Computed values

| Formula | System | Method | Remark | Result |
|---|---|---|---|---|
| clean Si(001)-(2×1) apart from the reaction site | reaction H* + H* → H2(g) (recombinative desorption) at facing atoms of two dimer rows (Si-H and Si-H), periodic surface cell, 2.36 nm² | r2SCAN+rVV10 | this method missed its lab check on barriers; a bare dimer is flat rather than buckled in some state; a spin crossing wasn't calculated; a state with two lone dangling bonds may have a lower, spin-polarized form; its electronic state is in doubt | reaction barrier 2.55 eV; ΔE‡_rev (adsorbed products) 0.45 eV |
| α-cristobalite SiO2(101) with a single-silanol density of 4.9 × 10^14 cm⁻² | etch step (*O)3SiF + HF(g) + H2O(g) → (*O)2SiF2 + *OH + H2O(g) (HF breaking the Si-O back bond, with H2O as the proton's relay), 1.63 nm^2 surface supercell | rev-vdW-DF2//r2SCAN+rVV10 | r2SCAN+rVV10 missed its lab check on barriers; a lower path may exist | barrier height measured from the adsorbed state 1.36 eV; transition-state energy relative to the separated reactants 0.11 eV; barrier for the reverse step, starting from the adsorbed products 0.38 eV |